Simulation summary

Formula; Symmetry; Case; Method; Remark; Result
chlorine-passivated Si(100)-2×1 surface with a single Cl on every dimer atom; -; "surface Si atom (bonded to 3 Si, and to F of the adsorbate; 2.0 Å below the adsorbate-free surface's top heavy atom) beside reacted HfF4 (turned into ClF4Hf (with Cl from the slab, on Si)), areal coverage of 0.85 per square nanometer"; r²SCAN on r²SCAN+rVV10 geometries; other products may be lower; "Bader charge of Si (ground state) 0.68 e; Bader charge of Si (with the core hole, counting its charge) -0.33 e"
Rh_2 cluster adsorbed on a freestanding MoS2 monolayer with a top-side S vacancy concentration of 1/16; -; no reaction with the surface; GGA-PBEsol; "the same calculation in r2SCAN+rVV10 missed its lab check; only one of the forms has an atom in the vacancy"; energy of the heaped or upright form less the flat-lying form 3.65 eV
non-crystalline In-Ga oxide of metal composition In:Ga = 1:1; -; In atom (bonded to 6 O at 2.07 to 2.59 Å), pristine, quenched model 2; LAK on r²SCAN geometries; "such values missed their lab check, which had only other elements; a learned potential made the glass"; quadrupole coupling C_Q of ¹¹⁵In -241 MHz
calcium-doped tetragonal Hf0.5Zr0.5O2 (space group P42/nmc) with Ca on 6.25% of its cation sites and compensating vacancies on 3.12% of its O sites; -; lattice-matched to the polar phase's (001) plane under -2% biaxial strain, own minimum-energy orientation, cation disorder from a single Hf15Zr15Ca2O62 SQS; HSE06 on r²SCAN+rVV10 geometries; "not checked against measurements; the tetragonal cell is distorted, and is tetragonal only on average"; calculated band gap (counting any defect levels) 5.52 eV
Mo(C2H5)F4(ads) → MoF4(ads) + C2H5(ads) on Mo(110); -; -; RPBE//rev-vdW-DF2; this method puts whole depositions too far uphill; reaction energy (each species adsorbed separately) -0.71 eV
non-crystalline Ga-Zn oxide of metal composition Ga:Zn = 1:2; -; O atom (bonded to 2 Ga and 2 Zn at 1.89 to 2.45 Å), pristine, quenched model 1; r²SCAN; "such values missed their lab check; a learned potential made the glass"; "quadrupole coupling C_Q of ¹⁷O 4.31 MHz; field-gradient asymmetry η 0.23"
(3-dimethylaminopropyl)dimethylindium adsorbed on α-cristobalite SiO2(101) with 4.9 single silanols per nm²; -; coverage 0.61 × 10¹⁴ cm⁻², molecular state; r²SCAN+rVV10; this method missed its lab check; adsorption energy (negative if bound) -0.85 eV
NH2/NH-terminated amorphous Si3N4 (4.3 NH2/nm², 4.3 NH/nm²); -; "reaction N-H* + HfCp(NMe2)3 → N-Hf(C5H5)(NMe2)2* + HNMe2 (HfCp(NMe2)3 = (cyclopentadienyl)tris(dimethylamido)hafnium) at a full inhibitor layer of butanal (bound by butanal → C4H8O*; 0.9 per nm²), 1.16 nm² supercell, gas pressure 10 Pa"; transition-state theory on ωB97M-V//r²SCAN+rVV10; "not checked against measurements; its edge-sharing tetrahedra may be unusually reactive; one patch of a glass that a learned potential made; the slab has a lower form; with estimated vibrations"; "Arrhenius activation energy of the reaction from the adsorbed state (250 °C) 0.81 eV; log10 of the rate constant of the reaction from the adsorbed state in s⁻¹ (250 °C) 3.3; log10 of the reverse rate constant in s⁻¹ (250 °C) 7.3; log10 of the reaction probability per collision (250 °C) -3.7"
tungsten; Im-3m, no. 229; substitutional vanadium; r²SCAN + defect scattering theory; spin-orbit coupling would change it; residual resistivity in the dilute limit 0.164 μΩ cm per at.%
gaseous AlH2(NMe3); -; name: dihydrido(trimethylamine)aluminium; ωB97M-V//ωB97X-D3(BJ); not checked against measurements; "vertical ionization energy 5.98 eV; adiabatic ionization energy 5.07 eV; adiabatic electron affinity 0.36 eV; anion vertical detachment energy 0.70 eV"
beta-gallia; C2/m, no. 12; F in an interstitial position (F_i); r²SCAN; the guest may have taken a host atom's site; "distance from the F atom to its nearest neighbour, Ga (charge +3) 1.96 Å; distance from the F atom to its nearest neighbour, Ga (charge +2) 1.95 Å; distance from the F atom to its nearest neighbour, Ga (charge +1) 1.94 Å"
zinc blende GaN with Yb on 16.7% of the cation sites; -; stress-free, one quasi-random Ga40Yb8N48 cell; DFT-LDA; not checked against measurements; energy relative to the wurtzite phase 37.9 meV per formula unit
gas-phase reaction Rh(cod)Cp → Rh(cyclo[CH2CH2CHCHCH2CHCHCH]) + CpH; -; cod: 1,5-cyclooctadiene; transition-state theory on ωB97M(2)//PBE0-D3(BJ) with Lindemann falloff; "the same calculation in ωB97M-V missed its lab check on main-group rates; the saddle lies below the separated products; a ground state's spin is unsure"; log10 of the rate constant in s⁻¹ (300 °C, in 100 Pa of N2) -19.7
RuCl(CO)* dissociation to RuCl* and CO* on the Al-terminated RuAl(100) surface at a precoverage of 5.6 C nm⁻²; -; 1.07 nm² of surface per periodic cell; optB88-vdW//rev-vdW-DF2; "the same calculation in rev-vdW-DF2 missed its lab check on clean surfaces' barriers; the barrier may be too high, as the path starts above the reactants' lowest state; the surface itself rearranges; the layer rearranges into a higher form than its reference, and a lower one may exist; the barrier may be too low, as DFT didn't follow the whole path"; energy of the transition state less that on the clean surface, both relative to the gas -0.11 eV
water-induced Si–O bond scission of Si(OH)3-OH in aqueous medium; -; associative route in pure H₂O, 3 explicit waters in addition to the reactants; LC-ωPBE-D3(BJ)/SMD//B3LYP-D4; this method missed its lab check; "Gibbs energy of the reactant complex relative to the separated reactants (25 °C) 11.9 kJ/mol; Gibbs energy of the first intermediate relative to the separated reactants (adduct, 25 °C) 60.6 kJ/mol; Gibbs energy of the second intermediate relative to the separated reactants (adduct, 25 °C) 92.5 kJ/mol; Gibbs energy of the third intermediate relative to the separated reactants (adduct, 25 °C) 61.6 kJ/mol; Gibbs energy of the fourth transition state relative to the separated reactants (Si-O breaks, 25 °C) 62.8 kJ/mol; Gibbs energy of the product complex relative to the separated reactants (25 °C) 12.8 kJ/mol"
gaseous CF3CH2CHF2; -; name: 1,1,1,3,3-pentafluoropropane; PBE0-D3(BJ)//ωB97X-D3(BJ); -; vertical ionization energy 12.67 eV